{"formula": "(111)-oriented VTcSi4 surface", "sg": "Cmmm", "xc": "r2SCAN", "workfunction [eV]": 5.04}
{"formula": "LiPb4GdTh6Cl36", "sg": "P1", "xc": "r2SCAN+rVV10", "formation energy per atom [eV per atom]": -2.21}
{"formula": "CrGe3Te5", "sg": "P3m1", "xc": "r2SCAN+rVV10", "average volume per atom [Å^3/atom]": 27.1}
{"formula": "HfTaB4", "sg": "R-3m", "xc": "r2SCAN", "mass per unit volume [g/cm3]": 11.35, "E_compound − E_competing phases [meV/atom]": 26, "energy of cohesion [eV per atom]": 7.39, "density of states at the Fermi level [per eV per atom]": 0.09}
{"formula": "PbF3", "sg": "R-3", "xc": "HSE06+D3", "magnetic moment [μB/atom]": 0.00}
{"formula": "NiCu6Al8", "sg": "Pm-3m", "xc": "r2SCAN", "mass per unit volume [g/cm3]": 5.46, "E_compound − E_competing phases [meV/atom]": 51, "energy of cohesion [eV per atom]": 4.04, "density of states at the Fermi level [per eV per atom]": 0.18}
{"formula": "(001)-oriented Cd16Zn16OTe31 surface", "sg": "Cmm2", "xc": "r2SCAN", "γ_surf [J/m²]": 0.44}
{"formula": "(100)-oriented Ti6Ru3ZnAl2 surface", "sg": "I4/mmm", "xc": "r2SCAN", "workfunction [eV]": 4.31}
{"formula": "K2SiAs2", "sg": "Ibam", "xc": "HSE06", "theoretical band gap [eV]": 1.72}
{"formula": "(311)-oriented Sc6Al2N surface", "sg": "Fm-3m", "xc": "r2SCAN", "workfunction [eV]": 3.37}
{"formula": "ordered Mg0.75Zn0.25In2S4", "sg": "P2/m", "xc": "r2SCAN", "mass per unit volume [g/cm3]": 4.21, "E_compound − E_competing phases [meV/atom]": 18, "energy of cohesion [eV per atom]": 3.58}
{"formula": "HfMo7", "sg": "C2/m", "xc": "r2SCAN", "smallest principal plasma frequency [eV]": 5.78, "plasma frequency maximized over polarization directions [eV]": 6.56, "Drude plasma frequency for E ∥ a [eV]": 6.55, "Drude plasma frequency for E ∥ b [eV]": 5.78, "ωp,c [eV]": 6.20, "root mean square Fermi velocity [10⁵ m/s]": 7.36}
{"formula": "W3B2C2", "sg": "P63/mmc", "xc": "r2SCAN", "incompressibility [GPa]": 366}
{"formula": "HgGaO2", "sg": "C2/m", "xc": "r2SCANh", "theoretical smallest direct band-gap energy Eg,dir [eV]": 1.65, "theoretical Eg^SOC [eV]": 0.42, "mass per unit volume [g/cm3]": 9.31, "E_compound − E_competing phases [meV/atom]": 24}
{"formula": "Ca3Ge2S2", "sg": "R-3m", "xc": "r2SCAN", "shear modulus [GPa]": 42, "E-modulus [GPa]": 101}
{"formula": "Ir3AlSi3", "sg": "P41", "case": "(103) surface", "xc": "PBEsol", "γ_surf [J/m²]": 1.86}
{"formula": "(111)-oriented Ni5Pt3 surface", "sg": "Cmmm", "xc": "r2SCAN", "γ_surf [J/m²]": 2.05}
{"formula": "Sn2SiS4", "sg": "P21/c", "xc": "r2SCAN+rVV10", "shear modulus [GPa]": 10, "E-modulus [GPa]": 24}
{"formula": "Cd2ZnTeSe2", "sg": "P3m1", "xc": "r2SCAN", "mass per unit volume [g/cm3]": 5.54, "E_compound − E_competing phases [meV/atom]": 72, "energy of cohesion [eV per atom]": 2.48}
{"formula": "Ho2V2O7 pyrochlore", "xc": "HSE06", "average volume per atom [Å^3/atom]": 11.2}
{"formula": "Ga2TaSbO8", "sg": "C2/c", "xc": "HSE06", "theoretical band gap [eV]": 4.81}
{"formula": "ScB3C3", "sg": "P-62m", "xc": "r2SCAN", "average volume per atom [Å^3/atom]": 10.3}
{"formula": "Pd4Sn", "sg": "I4/m", "case": "(100) surface", "xc": "r2SCAN", "γ_surf [J/m²]": 1.57}
{"formula": "Sr3Ge7Si5O27", "sg": "P1", "case": "Cr dopant on a Ge site", "xc": "r2SCAN, against HSE06's band edges", "donor depth below Ec [eV]": 3.40, "acceptor transition level relative to the valence band maximum [eV]": 3.54, "deepest defect level measured from the nearest band edge [eV]": 2.22}
{"formula": "(010)-oriented Sc2S3 surface", "sg": "Fddd", "xc": "r2SCAN", "IP [eV]": 5.83}
{"formula": "Ge3As2Te6", "sg": "P63mc", "xc": "HSE06", "theoretical band gap [eV]": 0.35}
{"formula": "GdHf16Ta(CN2)9N18", "sg": "P3", "xc": "r2SCAN", "incompressibility [GPa]": 172}
{"formula": "LuTa3O9", "sg": "P21/m", "xc": "r2SCANh", "theoretical band gap [eV]": 4.79}
{"formula": "ScMnSi", "sg": "Pnma", "lab value": "ScMnSi (Fe2P type, P-62m): density = 4.44 g/cm³ (X-ray density, X-ray diffraction)", "xc": "r2SCAN", "mass per unit volume [g/cm3]": 4.28, "E_compound − E_competing phases [meV/atom]": -35, "energy of cohesion [eV per atom]": 4.65, "density of states at the Fermi level [per eV per atom]": 0.61}
{"formula": "(01-1)-oriented alpha-CuV2O6 surface", "sg": "P-1", "xc": "r2SCAN+U+rVV10", "γ_surf [J/m²]": 1.14}
{"formula": "K3HgInTeS3", "sg": "P21/c", "xc": "r2SCAN", "mass per unit volume [g/cm3]": 3.87, "E_compound − E_competing phases [meV/atom]": 17, "energy of cohesion [eV per atom]": 2.87}
{"formula": "K16Cd8Te15", "sg": "P1", "xc": "r2SCAN+rVV10", "incompressibility [GPa]": 18}